Computed values

r2SCAN+rVV10 predicts that La2Ca4Sb3O2 [I4/mmm] has an unscreened plasma energy of the conduction electrons of 2.20 eV, a minimum unscreened plasma energy over polarizations of 0.09 eV, a first (lowest) plasmon energy of 9.09 eV, an interband transition threshold of 0.45 eV, a solar absorptance of an opaque sample of 71 % and a visible light transmittance of a 10 nm film of 50 %. HSE predicts that SiBrCl [Cc] has a calculated energy gap of 2.71 eV. r²SCAN predicts that PtNi4La2As3 [P-4m2] has a shortest Ni–As distance of 2.35 Å, a shortest Ni–Pt distance of 2.46 Å and a shortest La–Ni distance of 3.19 Å. r²SCAN predicts that Al3Mn4Sc2C3 [C2/c] has a V_zz(Sc) of -1.20 ×10²¹ V/m², an asymmetry parameter η of the Sc EFG tensor of 0.36, an unsigned quadrupole coupling constant (QCC) of Sc of 6.37 MHz and a highest NQR transition frequency for Sc of 1.35 MHz. r²SCAN predicts that CaRh4P3 [P4/mmm] has a 450 nm reflectance of 45 %, a 550 nm reflectance of 55 %, a 633 nm reflectance of 52 % and a 650 nm reflectance of 53 %. r²SCAN gives AlAu2Pd8 [C2/m] an E_form of -0.29 eV atom⁻¹. r²SCAN gives Ga6YCa2 [P6/mmm] an imaginary dielectric function ε_2 (interband only) at 3 eV of 12 and an imaginary dielectric function ε_2 (interband only) at 5 eV of 7.8. r²SCAN gives ZnPt5Ni2Y2 [P4/mbm] a net magnetization of 0.047 T and a spin polarization at E_F of -32 %. r²SCAN predicts that Al5Ni2Ti4 [P2/m] has an absorption cross section per particle volume (C_abs/V) for a small sphere immersed in water, 400 to 700 nm of 15 μm²/μm³ and an absorption cross section per particle volume (C_abs/V) for a small sphere immersed in water, 700 to 1350 nm of 4.3 μm²/μm³. r²SCAN gives Ni6Hf3P5 [Pmmn] a 5d orbital population per Hf atom (occupied states) of 3.2, a centroid of the occupied Hf 5d PDOS (E_F = 0) of -3.53 eV, a 3d orbital population per Ni atom (occupied states) of 8.8, a centroid of the occupied Ni 3d PDOS (E_F = 0) of -2.70 eV, a 3p orbital population per P atom (occupied states) of 3.8 and a centroid of the occupied P 3p PDOS (E_F = 0) of -5.34 eV. r²SCAN predicts that PdNiSc [C2/m] has a bulk elastic modulus of 142 GPa. r2SCAN+rVV10 gives C20H8O6 [I41md] a mean atomic volume of 10.4 Å³ per atom.